Computed values

Task: estimate the r2SCAN meta-GGA result for KTl2AlF6 (Fm-3m).
Answer: calculated density 6.03 g/cm3, decomposition energy (negative if stable) -6 meV per atom and cohesive energy 4.36 eV per atom

Q: What does r2SCAN+rVV10 give for MgB$_2$Te$_2$Cl$_2$ (#156)?
A: The heat of formation is -0.86 eV per atom.

Q: What does r2SCAN+rVV10 give for ThB$_4$H$_{16}$ (#97)?
A: The magnetization M is 0.00 Bohr magnetons per atom.

Task: estimate the r2SCAN meta-GGA result for FeCrO$_4$H$_2$ (#14).
Answer: magnetization M 0.00 Bohr magnetons per atom